Calculated properties

Task: estimate the r2SCAN result for Cl on O's site in amorphous InGaZnO4 of low density (5.53 g/cm³) (at an O site originally bonded to Ga at 1.81 Å, Ga at 1.90 Å, In at 2.14 Å, Fermi level at the conduction band minimum, against ½Cl2 and ½O2) (remark: a learned potential made the glass; not checked against measurements; one site in one model; the ion has left its site, so it's more like an interstitial near a neutral vacancy).
Answer: formation energy in charge state -1 2.70 eV

Q: What does RPBE//rev-vdW-DF2 give for CH₃C(CH₂)NCHC/δ-Ni₂Si(100) (Ni-terminated, axes b < a < c) (remark: the same calculation in rev-vdW-DF2 missed its lab check; the surface itself rearranges)?
A: The E_form (ref. CH₄(g), NH₃(g), H₂(g)) is 7.72 eV.

Task: estimate the r2SCAN+rVV10//rev-vdW-DF2 result for SiClF on the Si-terminated (111) surface of CoSi₂ (remark: the same calculation in rev-vdW-DF2 missed its lab check).
Answer: formation energy relative to HF(g), SiH₄(g), HCl(g) and H₂(g) -3.03 eV

Task: estimate the r2SCAN+rVV10//rev-vdW-DF2 result for CHOH on Si-terminated tetragonal MoSi₂(112) (remark: the same calculation in rev-vdW-DF2 missed its lab check; the surface itself rearranges).
Answer: E_form (ref. CH₄(g), H₂O(g), H₂(g)) 1.46 eV

Task: estimate the RPBE//rev-vdW-DF2 result for Ti(CH3CH(CH3)OH)(CH3CH(CH3)O)(NH) adsorbed on N/Ti-terminated TiN(100) (remark: the same calculation in rev-vdW-DF2 missed its lab check; some starts fell apart, so it may be short-lived).
Answer: ΔE_form, energy zero set by solid Ti and CH₄, H₂O, NH₃ and H₂ gases 4.04 eV

Task: estimate the rev-vdW-DF2 result for AlHF adsorbed on Al-terminated γ-TiAl(110) (remark: this method missed its lab check).
Answer: E_f relative to Al(s) and HF(g) -2.23 eV

Task: estimate the HISS result for oxygen interstitial (O_i) in a-In-Ga-Zn-O with In:Ga:Zn = 2:1:1 (at a site where it rests at charge 0 as a peroxide ion, with O bonded to Zn at 2.09 Å, Zn at 2.13 Å, In at 2.36 Å, and O bonded to Ga at 1.95 Å, Zn at 2.08 Å, In at 2.36 Å, Fermi level at the conduction band minimum, against ½O2) (remark: a learned potential made the glass; not checked against measurements, and a related check on crystals missed; one site in one model).
Answer: formation energy in charge state 0 0.58 eV

Task: estimate the HISS result for an O vacancy near the interface of Si2N2O on Si(001) (2.3 Å into the amorphous Si2N2O from interface 2, at a site bonded to 2 Si, Fermi level at the VBM of Si, against O2 molecules) (remark: one site in one model; includes a wider rearrangement of the stack; not checked against measurements).
Answer: defect formation energy in charge state +2 6.46 eV and defect formation energy in charge state +1 6.54 eV

Task: estimate the DD-PBE0 result for (O₂)_i in a-InZnO (In:Zn = 1:3) (at a site beside a void where it rests at charge 0 as a triplet O2 molecule, with O bonded to Zn at 2.36 Å, and O bonded to Zn at 2.31 Å, Fermi level at the conduction band minimum, against O2 gas) (remark: a learned potential made the glass; not checked against measurements, and a related check on crystals missed; without dispersion; one site in one model; includes a lasting rearrangement of the glass).
Answer: formation energy in charge state 0 2.47 eV

Task: estimate the r2SCAN+rVV10//rev-vdW-DF2 result for Al(Me-amd)I adsorbed on Al/Co-terminated CoAl(110) (Me-amd: N,N'-dimethylacetamidinate) (remark: the same calculation in rev-vdW-DF2 missed its lab check; a bond is so stretched that an adsorbate may be little more than its pieces; the slab's lower magnetic state isn't used).
Answer: ΔE_form, energy zero set by solid Al and CH₄, NH₃, HI and H₂ gases -0.25 eV

Task: estimate the rev-vdW-DF2 result for CH₃N(CH)CH₃ on the (111) surface of copper (remark: this method missed its lab check).
Answer: E_form (ref. CH₄(g), NH₃(g), H₂(g)) 3.48 eV

Task: estimate the HSE06 result for a substitutional fluorine impurity (F_O) in amorphous In-Ga-Zn-O of composition In:Ga:Zn = 3:1:2 (relative to half a molecule each of F₂ and O₂, electron chemical potential at the CBM, O site with original nearest neighbours Zn at 1.96, 2.05 Å and In at 2.11, 2.31 Å) (remark: a learned potential made the glass; not checked against measurements; one site in one model).
Answer: formation energy in charge state +1 -1.44 eV and formation energy in charge state -1 0.43 eV

Task: estimate the DD-PBE0 result for fluorine interstitial (F_i) in a-In-Ga-Zn-O with In:Ga:Zn = 2:1:2 (at a site where it rests at charge -1 as a fluoride ion, with F bonded to Ga at 2.09 Å, Zn at 2.10 Å, In at 2.35 Å, Fermi level at the conduction band minimum, against ½F2) (remark: a learned potential made the glass; not checked against measurements; one site in one model).
Answer: formation energy in charge state -1 -3.08 eV

Q: What does optB88-vdW//rev-vdW-DF2 give for CH₃C(CH)OH on the Ni/Si-terminated (111) surface of NiSi (remark: the same calculation in rev-vdW-DF2 missed its lab check)?
A: The E_form (ref. CH₄(g), H₂O(g), H₂(g)) is 2.18 eV.

Task: estimate the HISS result for H interstitial defect in the vicinity of the nitrided SiO₂/4H-SiC{0001} polar-face interface (3.5 Å into the amorphous SiO2 from interface 1, the Si face, (0001), of 4H-SiC against nitrided SiO2, bonded to 1 C at charge +1, bonded to 1 Si at charge -1, Fermi level at the VBM of 4H-SiC, against H2 molecules) (remark: one site in one model; its depth differs with its charge; not checked against measurements).
Answer: defect formation energy in charge state +1 -2.60 eV and defect formation energy in charge state -1 4.06 eV

Task: estimate the HSE06 result for Cl interstitial in amorphous Ga-Zn-O (Ga:Zn = 1:2) (site where the -1 charge state is a chloride anion, Cl coordinated to three Zn atoms at 2.41, 2.42 and 2.47 Å, E_F at the conduction band edge, with respect to 1/2 Cl₂) (remark: a learned potential made the glass; not checked against measurements; one site in one model).
Answer: formation energy in charge state -1 -1.77 eV

Task: estimate the r2SCAN result for a substitutional fluorine impurity (F_O) in amorphous In-Ga-Zn-O of composition In:Ga:Zn = 5:1:3 (O site, original bond lengths 2.10 Å (Zn) and 2.10, 2.12, 2.33 Å (In), Fermi energy at the CBM, relative to ½F₂ and ½O₂) (remark: a learned potential made the glass; not checked against measurements; one site in one model).
Answer: formation energy in charge state +1 -1.31 eV

Q: What does RPBE//rev-vdW-DF2 give for CHCHO on the (101̄5) surface of ruthenium (remark: the same calculation in rev-vdW-DF2 missed its lab check)?
A: The E_form (ref. CH₄(g), H₂O(g), H₂(g)) is 2.74 eV.

Q: What does r2SCAN give for an O vacancy near the interface of amorphous Al2O3 on amorphous InGaZn4O7 (5.1 Å into the amorphous Al2O3 from interface 2, at a site bonded to 3 Al, Fermi level at the VBM of amorphous InGaZn4O7, against O2 molecules) (remark: one site in one model; not checked against measurements)?
A: The defect formation energy in charge state +1 is 3.48 eV and the defect formation energy in charge state 0 is 6.13 eV.

Task: estimate the HSE06 result for Cl on O's site in amorphous In-Ga oxide (In:Ga = 1:1) (at an O site originally bonded to Ga at 2.02 Å, In at 2.09 Å, In at 2.17 Å, In at 2.33 Å, Fermi level at the conduction band minimum, against ½Cl2 and ½O2) (remark: a learned potential made the glass; not checked against measurements; one site in one model).
Answer: formation energy in charge state +1 2.49 eV

Task: estimate the HISS result for self-trapped holes (a peroxide at charge +2) in amorphous In-Ga-Zn oxide (In:Ga:Zn = 1:3:6) (on atoms within a few Å of an O site at the top of the valence band, originally bonded to Zn at 1.95 Å, Zn at 1.96 Å, Zn at 2.04 Å, Zn at 2.06 Å, Fermi level at the conduction band minimum, against the perfect film) (remark: a learned potential made the glass; not checked against measurements, and a related check on crystals missed; one site in one model).
Answer: formation energy in charge state +2 5.32 eV

Q: What does rev-vdW-DF2 give for W(CH₃)₂(CH) on the (110) surface of tungsten (remark: this method missed its lab check)?
A: The ΔE_f (vs. W(s), CH₄(g), H₂(g)) is 1.24 eV.

Q: What does optB88-vdW//rev-vdW-DF2 give for CH₃CH on the Al-terminated (110) surface of Al₃Ti (remark: the same calculation in rev-vdW-DF2 missed its lab check)?
A: The reaction energy of formation from gaseous CH₄ and gaseous H₂ is 1.51 eV.

Q: What does HSE06 (relaxed in HSE06) give for a substitutional fluorine impurity (F_O) in amorphous In-Ga-Zn-O of composition In:Ga:Zn = 5:1:6 (on the oxygen site formerly bound to indium at 2.03 and 2.09 Å and to zinc at 2.05 and 2.44 Å, Fermi energy at the conduction band edge, with respect to ½F₂ and ½O₂) (remark: a learned potential made the glass; not checked against measurements; one site in one model)?
A: The formation energy in charge state +1 is -1.46 eV.

Q: What does RPBE//rev-vdW-DF2 give for CH₂ on F/Ir(111) at an F precoverage of 13.6 atoms/nm² (A = 1.03 nm²) (remark: the same calculation in rev-vdW-DF2 missed its lab check on clean surfaces)?
A: The reaction energy of formation from gaseous CH₄ and gaseous H₂ is 1.31 eV.

Task: estimate the rev-vdW-DF2 result for adsorbed C atom on N-precovered Rh(111), N precoverage 4.0 × 10¹⁴ cm⁻² (A = 1.01 nm²) (remark: this method missed its lab check on clean surfaces; the layer rearranges into a higher form than its reference, and a lower one may exist).
Answer: reaction energy of formation from gaseous CH₄ and gaseous H₂ 1.82 eV and weakening of adsorption relative to the clean surface (positive if weaker) 0.43 eV

Task: estimate the HSE06 (relaxed in HSE06) result for F on O's site in amorphous Ga-Zn oxide (Ga:Zn = 2:1) (at an O site originally bonded to Ga at 1.89 Å, Ga at 1.93 Å, Ga at 1.96 Å, Fermi level at the conduction band minimum, against ½F2 and ½O2) (remark: a learned potential made the glass; not checked against measurements; one site in one model).
Answer: formation energy in charge state +1 -0.49 eV

Task: estimate the rev-vdW-DF2 result for the SiH₂N(C(CH₃)(NCH(CH₃)₂))(CH(CH₃)₂)/Co(0001) adsorption system (remark: this method missed its lab check).
Answer: formation energy relative to CH₄(g), NH₃(g), SiH₄(g) and H₂(g) 4.12 eV

Task: estimate the r2SCAN result for interstitial H near the interface of SiO2 on Si(001) under 1.5% biaxial compression (0.5 Å into the amorphous SiO2 from interface 1, bonded to 1 Si at charge +1, bonded to 1 Si at charge -1, Fermi level at the VBM of Si, against H2 molecules) (remark: one site in one model; a lower state of another sort isn't counted; not checked against measurements).
Answer: defect formation energy in charge state -1 1.72 eV

Task: estimate the optB88-vdW//rev-vdW-DF2 result for SiI₂N(C(CH₃)(NCH(CH₃)₂))(CH(CH₃)₂)(ads) on CoSi(100) with Co/Si surface termination (remark: the same calculation in rev-vdW-DF2 missed its lab check; some starts fell apart, so it may be short-lived).
Answer: formation energy against CH₄(g), NH₃(g), SiH₄(g), HI(g) and H₂(g) 1.89 eV

Q: What does optB88-vdW//rev-vdW-DF2 give for NH on the Si-terminated (101̄2) surface of TaSi₂ (remark: the same calculation in rev-vdW-DF2 missed its lab check; the surface itself rearranges)?
A: The reaction energy of formation from gaseous NH₃ and gaseous H₂ is -1.23 eV.

Task: estimate the r2SCAN+rVV10//rev-vdW-DF2 result for atomic Rh adsorbed on Si-terminated MnP-type RhSi(011) (axes b < a < c) (remark: the same calculation in rev-vdW-DF2 missed its lab check).
Answer: E_f vs. bulk Rh 0.77 eV